DFT results

* Be2CdZnTe4 (I-4, tetragonal): r2SCAN meta-GGA lowest Γ-point phonon frequency excluding acoustic modes (imaginary reported as negative) 58.56 cm-1, lattice thermal conductivity at room temperature, averaged over x, y and z 8.543 W m⁻¹ K⁻¹, basal-plane (⊥ c) lattice thermal conductivity at room temperature 8.957 W m⁻¹ K⁻¹, phonon thermal conductivity along the c-axis at room temperature 7.716 W m⁻¹ K⁻¹, mean κ_lat of the monoisotopic crystal at room temperature 8.875 W m⁻¹ K⁻¹
* LaNbO4 (I41/a), +0.8% biaxial strain in the (001) plane: DFT (PBEsol) lowest Γ-point phonon frequency excluding acoustic modes (imaginary reported as negative) 85.05 cm-1, mean electronic dielectric constant ε_∞ 4.756, orientationally averaged refractive index in the long-wavelength limit 2.181, double refraction (n_e − n_o) -0.056 [measured: unstrained LaNbO4 (fergusonite, C2/c): refractive index = 2.187 (single crystal, greatest principal value)]
* Ag3RbS2 (P-4m2, tetragonal), at 0.5 GPa: PET-OMat-S (machine-learned potential) lowest Γ-point phonon frequency excluding acoustic modes (imaginary reported as negative) -75.75 cm-1
* TaNbPt2S6Se2 (Cm, monoclinic), -3% biaxial strain in the (001) plane: rVV10 lowest Γ-point phonon frequency excluding acoustic modes (imaginary reported as negative) 66.13 cm-1